Simulation summary

Crystal & Symmetry & Method & Result \\
\hline
SrGeO2 & Pbcm, orthorhombic & PET-MAD, harmonic, on a structure that the potential relaxed and DFT didn't & lowest optical phonon at Γ (negative if imaginary) by a learned potential 32 cm⁻¹; highest phonon at Γ without the LO shift by a learned potential 682 cm⁻¹; lowest phonon among the waves that double the cell (negative if imaginary) by a learned potential 28 cm⁻¹; most imaginary phonon (negative, or 0 if there is none) by a learned potential 0 cm⁻¹; top of the phonon spectrum by a learned potential 687 cm⁻¹; mean phonon frequency by a learned potential 277 cm⁻¹ \\
CaPtOF2 & Pmm2 & PET-OMat, harmonic, on a structure that the potential relaxed and DFT didn't & lowest optical phonon at Γ (negative if imaginary) by a learned potential 21 cm⁻¹; highest phonon at Γ without the LO shift by a learned potential 675 cm⁻¹; lowest phonon among the waves that double the cell (negative if imaginary) by a learned potential 8 cm⁻¹; most imaginary phonon (negative, or 0 if there is none) by a learned potential 0 cm⁻¹; top of the phonon spectrum by a learned potential 684 cm⁻¹; mean phonon frequency by a learned potential 269 cm⁻¹ \\
Ga5C4 & P-1, triclinic & PET-MAD, harmonic, on a structure that the potential relaxed and DFT didn't & lowest optical phonon at Γ (negative if imaginary) by a learned potential -35 cm⁻¹; highest phonon at Γ without the LO shift by a learned potential 1515 cm⁻¹; lowest phonon among the waves that double the cell (negative if imaginary) by a learned potential -35 cm⁻¹; top of the phonon spectrum by a learned potential 1539 cm⁻¹ \\
Gd3O4 & P-3m1, trigonal & PET-OMat, harmonic, on a structure that the potential relaxed and DFT didn't & lowest optical phonon at Γ (negative if imaginary) by a learned potential 7 cm⁻¹; highest phonon at Γ without the LO shift by a learned potential 536 cm⁻¹; lowest phonon among the waves that double the cell (negative if imaginary) by a learned potential 3 cm⁻¹; top of the phonon spectrum by a learned potential 561 cm⁻¹ \\
FeCrTe5 & Pnnm, orthorhombic & PET-OMat, harmonic, on a structure that the potential relaxed and DFT didn't & lowest optical phonon at Γ (negative if imaginary) by a learned potential 11 cm⁻¹; highest phonon at Γ without the LO shift by a learned potential 258 cm⁻¹; lowest phonon among the waves that double the cell (negative if imaginary) by a learned potential 7 cm⁻¹; most imaginary phonon (negative, or 0 if there is none) by a learned potential 0 cm⁻¹; top of the phonon spectrum by a learned potential 258 cm⁻¹; mean phonon frequency by a learned potential 142 cm⁻¹ \\
Sc7Si3 & I4/mcm, tetragonal & PET-OMat, harmonic, on a structure that the potential relaxed and DFT didn't & lowest optical phonon at Γ (negative if imaginary) by a learned potential -31 cm⁻¹; highest phonon at Γ without the LO shift by a learned potential 329 cm⁻¹; lowest phonon among the waves that double the cell (negative if imaginary) by a learned potential -37 cm⁻¹; most imaginary phonon (negative, or 0 if there is none) by a learned potential -37 cm⁻¹; top of the phonon spectrum by a learned potential 329 cm⁻¹ \\
SrZnO & P4/nmm, tetragonal & PET-MAD, harmonic, on a structure that the potential relaxed and DFT didn't & lowest optical phonon at Γ (negative if imaginary) by a learned potential 7 cm⁻¹; highest phonon at Γ without the LO shift by a learned potential 462 cm⁻¹; lowest phonon among the waves that double the cell (negative if imaginary) by a learned potential 3 cm⁻¹; most imaginary phonon (negative, or 0 if there is none) by a learned potential 0 cm⁻¹; top of the phonon spectrum by a learned potential 462 cm⁻¹; mean phonon frequency by a learned potential 183 cm⁻¹ \\